Computed values

[r²SCAN] MnPTi in P-62m: unscreened plasma frequency = 2.24 eV, root-mean-square Fermi velocity = 2.33 ×10⁵ m/s, λ × ρ0 = 24.7 ×10⁻¹⁶ Ω m², minimum plasma energy ħω_p = 1.99 eV, largest intraband plasma frequency = 2.66 eV, electrical resistivity times electron mean free path (ρ·λ) for transport along the best axis = 17.9 ×10⁻¹⁶ Ω m²
[r2SCAN+rVV10] La4Se3Sn in I4/mmm: La–Se nearest-neighbor distance = 3.06 angstrom, La–Sn nearest-neighbor distance = 3.11 angstrom
[r²SCAN] Ba3InSr6 in P21/m: net magnetic moment μ = 0.00 μ_B/atom
[r2SCAN+U] GdMnO6Sb in P312: gadolinium electric field gradient (Vzz) = -9.35 ×10²¹ V/m², ηQ(Gd) = 0.01, absolute value of eQV_zz/h at the gadolinium nucleus = 287 MHz, highest Gd NQR frequency = 144 MHz, manganese electric field gradient (Vzz) = 0.35 ×10²¹ V/m², ηQ(Mn) = 0.09